Computed values

a missing Ga atom near the Al₂O₃/Ga-terminated GaAs(001) interface (6.1 Å into the GaAs from interface 1, the upper cation-terminated (001) face of GaAs against Al2O3, at a site bonded to 4 As) was studied in TASK (remark: one site in one model; not converged with the cell's size; the same calculation in HSE06 missed its lab check), where its -2/-3 trap level above the GaAs valence band edge equals 0.66 eV.